GeSi3 (P3m1)
functional: PBEsol
lowest optical phonon at the zone centre (negative if imaginary): 51.62 cm⁻¹